First-principles data

compound	case	theory	remark	NQCC C_Q for ¹⁷O [MHz]	asymmetry parameter of the nuclear quadrupole interaction
InGaZnO4 in the amorphous state	O atom (bonded to 1 In, 1 Ga and 2 Zn; 2.71 Å from the defect) at an O vacancy holding one H (charge +1; as H on metal; the missing O was bonded to 2 In and 2 Zn; nearest metals In at 2.0 Å, Zn at 2.2 Å, Zn at 2.2 Å, In at 2.6 Å and Zn at 3.2 Å)	r2SCAN	such values missed their lab check; a learned potential made the glass	-2.55	0.64